Calculated properties

According to r²SCAN+U, GeV2O6 in P42/mnm has a net magnetization of 0.00 μB per atom. According to r²SCAN+rVV10, Ga2AlSb3 in I-4m2 has a net magnetization of 0.00 μB per atom. According to r²SCAN+D4, W2O3I4 in C2/m, #12 (remark: the magnetic order is undecided) has a net magnetization of 0.05 μB per atom. According to DFT-r2SCAN, Ca2Pb3Bi3 in Pmmm, #47 has a net magnetization of 0.00 μB per atom.